First-principles data

## amorphous multicomponent oxide with In, Ga and Zn cations in a mole ratio of 10:1:1, O atom (neighbours Ga at 1.88 Å (which has 3 O), In at 2.10 Å (5 O), In at 2.14 Å (5 O); 2.59 Å from the defect) at an O vacancy holding one H (charge -1; as H on metal; the missing O was bonded to 3 In; nearest metals Ga at 1.6 Å, In at 2.1 Å, In at 2.1 Å, In at 2.2 Å and In at 3.9 Å)
r2SCAN ΔSCF results
remark: not checked against measurements; a learned potential made the glass; it may ionize in a larger cell; metals trap two of the electrons, and in HSE06 such forms are almost never as stable as charge +1; without the cell's charged background, about 0.2 eV higher per unit of positive charge
XPS chemical shift ΔEb of the O 1s level relative to its mean in the defect-free film: -0.40 eV

## amorphous multicomponent oxide with In, Ga and Zn cations in a mole ratio of 5:1:3, O atom (neighbours Ga at 1.88 Å (which has 5 O), Zn at 1.90 Å (3 O), In at 2.22 Å (6 O), In at 2.51 Å (6 O); 3.14 Å from the defect) at an O vacancy holding one H (charge +1; as H on metal; the missing O was bonded to 1 Ga and 2 Zn; nearest metals Ga at 1.8 Å, Zn at 2.0 Å, Zn at 2.3 Å, Zn at 2.9 Å and Zn at 3.2 Å)
LAK ΔSCF on r2SCAN geometries results
remark: not checked against measurements; a learned potential made the glass; without the cell's charged background, about 0.2 eV higher per unit of positive charge
XPS chemical shift ΔEb of the O 1s level relative to its mean in the defect-free film: 0.44 eV